First-principles data

| compound | system | theory | remark | energy (enthalpy) relative to AcBbA BcCaB stacking [meV per unit cell] | spacing of the atomic planes bounding the van der Waals gap [Å] |
|---|---|---|---|---|---|
| bilayer of α-In2Se3 (fourfold side down) on α-In2Se3 (fourfold side up) midway between AcBbA BcCaB and AcBbA CaAbC stacking | 8 GPa out-of-plane compression, bottom-to-top site notation, anions capitalized | DFT-LDA | not checked against measurements; a layer's own planes slip at some shifts, so it may keep its form only by symmetry; the stacking is a saddle in r2SCAN+rVV10 once the layers' own planes may shear | 103.00 | 2.416 |